DFT results

interstitial H in amorphous InGaZnO4 (charge +1, as a hydroxyl whose O is bonded to In at 2.14 Å, Zn at 2.21 Å, with the next O 1.9 Å from H) was studied in r²SCAN (remark: a learned potential made the glass; this method's wavenumbers just missed their lab check), where its ω(O-H), harmonic stretch equals 3408 cm-1, its R_O-H equals 0.981 Å and its Bader net charge on hydrogen equals 0.58 e.